Computed values

the Mg₄ZnS₅(310) surface (space group I4/m) was studied in r²SCAN+rVV10, where its γ_surf equals 0.60 J m-2. Ag2HgSnTe2S2 (space group C2) was studied in the study of doping limits (r²SCAN+rVV10, against HSE06's band edges), where its n-type doping limit (E_CBM − EF) equals -0.09 eV and its lowest Fermi level attainable by p-type doping, referenced to the VBM equals 0.20 eV. Within r²SCAN+rVV10, NaSr₅Ni₈Zn₂Si₂ (space group P3̄m1) is found to have a K0 of 46 GPa. Within r²SCAN+rVV10, the Ra₂AuI₃(001) surface (space group P2₁/m) is found to have a γ_surf of 0.36 J m-2. The (010) surface of Y2Pd (space group Pnma) was studied in DFT (PBEsol), where its γ_surf equals 1.15 J m-2. Li₃Sb(OH)₆Cl₂ (space group P6₃mc) was studied in r²SCAN+rVV10, where its enthalpy of formation equals -1.51 eV/atom. Within r2SCAN meta-GGA, Th₂Co₁₄B (space group P4₂/mnm) is found to have a calculated bandgap energy of 0.00 eV. Lu₂PtGe (space group P2₁/m) was studied in r2SCAN meta-GGA, where its mean atomic volume equals 21.3 Å³ per atom. Au₈Al₁₆H (space group Imm2) (spin-restricted) was studied in r2SCAN meta-GGA, where its mean atomic volume equals 17.6 Å³ per atom. Within r2SCAN meta-GGA, ScTa₂S₄ (space group P2₁/m) is found to have a total magnetic moment per atom of 0.00 μ_B/atom. Within r2SCAN meta-GGA, BaAc₂Al₂TiO₉ (space group Cmmm) is found to have a shear modulus of elasticity of 123 GPa and an elastic modulus of 305 GPa. Within r2SCAN meta-GGA, BaYCuSe₃ (space group Pnma) is found to have a K0 of 45 GPa. Within r2SCAN meta-GGA, the Lu₅Co₄Ge₁₀(001) surface (space group P4/mbm) (spin-restricted) is found to have a γ_surf of 1.53 J m-2. CaIn2Te2 (space group R-3m) was studied in HSE06 hybrid DFT, where its calculated smallest direct gap equals 0.97 eV and its calculated band gap in the presence of spin-orbit coupling equals 0.17 eV. Within r²SCAN+D4, the (0001) surface of MoTe2 (space group P-62c) is found to have a γ_surf of 0.13 J m-2. BaCu₂SnS₄ (space group I222) was studied in an optimally tuned hybrid with spin-orbit coupling, where its calculated bandgap energy equals 2.40 eV. As measured, BaCu2SnS4 (phase not stated) has a band gap of 2.0 eV (approximate experimental value).